DFT results

A Cl atom (in CH4Cl2HfN; bonded to Hf; one of 2 alike) of the adsorbed product of the step O-HfCl3* + MeNH2 → O-HfCl2(NHMe)* + HCl (earlier: HfCl4 binds at O-H and loses Cl as HCl) on α-cristobalite SiO2(101) with 4.9 single silanols per nm² (coverage 0.61 per nm²) was studied in r2SCAN on r2SCAN+rVV10 geometries (remark: the product may have lower forms), where its atoms-in-molecules (AIM) charge on Cl in the ground state equals -0.62 e, its Bader charge on Cl in the core-hole state, including the charge of the hole equals 0.11 e, its change in adsorbate Bader electron population from the ground state to the core-hole state (overestimates electron transfer) equals 0.14 and its max–min spread in initial-state Cl 2p3/2 chemical shifts among like atoms equals 0.23 eV.